amorphous Si$_{3}$N$_{4}$ with 4.3 NH$_{2}$ and 4.3 NH per 100 Å² of surface, Hf(NO3)4 adsorbed on a full inhibitor layer of acetic acid (bound by AcOH + NH2* → C2H3O2* + NH3; 4.3 per nm²), less one molecule per cell,, 1.16 nm² surface unit cell by transition-state theory on r²SCAN+rVV10 (remark: not checked against measurements; one patch of a glass that a learned potential made; the slab has a lower form; with estimated vibrations) => Arrhenius activation energy of molecular desorption (250 °C) 1.44 eV, log10 of the prefactor of molecular desorption in s⁻¹ (250 °C) 20.4, log10 of the rate constant of molecular desorption in s⁻¹ (150 °C) 3.2, log10 of the rate constant of molecular desorption in s⁻¹ (250 °C) 6.5, log10 of the rate constant of molecular desorption in s⁻¹ (350 °C) 8.7
zinc-blende InP in F-43m, V on In's site, neutral, 2 unpaired electrons, 1e20 defects/cm³, 300 K, relaxation-time approximation by PBEsol (partly with r²SCAN force constants) + T-matrix and Boltzmann transport (remark: the same calculation in r2SCAN missed its lab check; leaves out scattering by the defect's spin or reorientation) => phonon frequency (below which 50% of the heat is carried) 1.2 THz, phonon mean free path (below which 50% of the heat is carried) 520 nm
SbCl$_{2}$I → SbCl$_{2}$ + I (gas phase) by ωB97M-V//ωB97X-D3(BJ) (remark: not checked against measurements) => bond dissociation energy at 0 K 2.02 eV
dissociation of gaseous Mn(OH)(CO)3⁻ into Mn(CO)3 and OH⁻ by ωB97M-V//ωB97X-D3(BJ) (remark: not checked against measurements; the double hybrid and the other functionals disagree) => dissociation energy at 0 K 3.81 eV
Ge(100)-(2×1) with one Cl on each dimer atom and adsorbed AsH$_{3}$, adsorbed as the whole molecule, 0.78 per square nanometre by r²SCAN+rVV10 => net Bader charge on the adsorbate 0.02 e, vacuum level shift on adsorption -0.01 eV
gaseous GaH2Ph⁻, doublet, anion of: dihydrido(phenyl)gallium by ωB97X-D3(BJ) => Hirshfeld charge on the Ga atom -0.10 e, Hirshfeld charge on each lone H on the central Ga -0.21 e, Hirshfeld charge on the phenyl ligand -0.48 e, Hirshfeld spin population on the Ga atom 0.76, Hirshfeld spin population on each lone H on the central Ga 0.04, Hirshfeld spin population on the phenyl ligand 0.15
(50-52) twin grain boundary in WC-structure TaN by r2SCAN (remark: not checked against measurements; a lower structure may exist) => work of separation 3.34 J/m²
orthorhombic Hf0.5Zr0.5O2(100) on amorphous SiO2, O atom (bonded to 2 Si at 1.61 to 1.62 Å with an angle of 144°; 5.9 Å into the amorphous SiO2 from the interface) in a stack by PBEsol ΔSCF on HSE06 geometries (remark: atoms' shifts narrowly missed their lab check; one small model of the interface; the alloy is an ordered stand-in; includes this model's interface dipole) => core-level O 1s binding-energy shift (relative to the mean line inside the orthorhombic Hf0.5Zr0.5O2) 2.02 eV, initial-state part of the O 1s shift (relative to the mean line inside the orthorhombic Hf0.5Zr0.5O2) 0.18 eV, final-state (screening) part of the O 1s shift (relative to the mean line inside the orthorhombic Hf0.5Zr0.5O2) 1.84 eV
reaction SiIN(CH3)2* → SiN(CH3)2* + I* on Si-terminated ZrSi2(021) (axes c < a < b) by harmonic transition-state theory on rev-vdW-DF2 (remark: this method missed its lab check on barriers) => log10 of the forward rate constant in s⁻¹ (200 °C) 10.9, log10 of the forward rate constant in s⁻¹ (300 °C) 11.2, log10 of the forward rate constant in s⁻¹ (400 °C) 11.4, log10 of the backward rate constant in s⁻¹ (300 °C, per site at unit coverages) 3.0
slab model of the monoclinic ZrO$_{2}$ (111) surface (P21/c, free-standing, 4 cation layers), clean surface by LDA on r²SCAN+rVV10 geometries (remark: not checked against measurements) => surface energy (mean of both faces) 1.52 J/m², energy relative to the bulk monoclinic (P21/c) phase 587.9 meV per cation, magnitude of the difference between its faces' vacuum levels 0.00 eV
H/Ir(111) with 23.6 H atoms nm⁻² adsorbed on the originally clean surface, surface unit cell of 0.76 nm² by r²SCAN+rVV10 (remark: this method missed its lab check on level shifts) => work function 4.78 eV, change in work function from the unmodified surface -0.87 eV
InGaZnO$_{4}$ with an amorphous structure, O atom (bonded to 1 In, 1 Ga and 2 Zn; 3.18 Å from the defect) at an O vacancy (charge +2; the missing O was bonded to 1 Ga and 2 Zn; nearest metals Zn at 2.0 Å, Zn at 2.0 Å, Ga at 2.6 Å, Ga at 2.9 Å and In at 3.7 Å) by HSE06 on r²SCAN geometries (remark: such values missed their lab check; a learned potential made the glass; includes a lasting rearrangement of the glass) => quadrupole coupling C_Q of ¹⁷O -3.34 MHz
cyclo[CH$_{2}$CH$_{2}$CH$_{2}$CH$_{2}$CH]* → cyclo[CH$_{2}$CH$_{2}$CH$_{2}$CHCH]* + H* on the Al-terminated (110) surface of Al$_{3}$Ta by optB88-vdW//rev-vdW-DF2 (remark: not checked against measurements) => reaction energy (each species adsorbed separately) 0.69 eV
tetragonal copper dialuminide in I4/mcm, #140, shear displacement of 1/2[1-11] across the (121) slip plane, cut between adjacent atomic planes with a spacing of 1.17 Å by LDA on r²SCAN geometries (remark: not checked against measurements) => unstable stacking fault energy (relaxed only along the normal) 1054 mJ/m²
EtSH adsorbed on amorphous Si2N2O with 1.7 NH2, 3.4 OH and 3.4 NH per nm², adsorbed as the whole molecule, 0.85 per square nanometre by r²SCAN+rVV10 (remark: one small patch, and a learned potential made the glass; the surface is metastable, as it has a lower form) => deformation energy of the surface 0.04 eV, deformation energy of the adsorbate 0.00 eV, interaction energy of the deformed adsorbate and surface -0.59 eV, nonlocal dispersion term of the adsorption energy -0.26 eV
initially bare Cu(100), after adsorbing 23.7 O per nm², reaction H2O(g) → O(surface) + H2(g), 1.01 nm² cell by rev-vdW-DF2//r²SCAN+rVV10 (remark: r2SCAN+rVV10 missed its lab check; a rebuilt layer, which a real surface needn't reach; its electronic state is in doubt; r2SCAN+rVV10's magnetism here may be an artefact) => mean reaction energy (from zero up to this coverage) 1.03 eV